Simulation summary

SrV₂O₅ (Pmmn) | HSE06 hybrid DFT | calculated band gap: 3.28 eV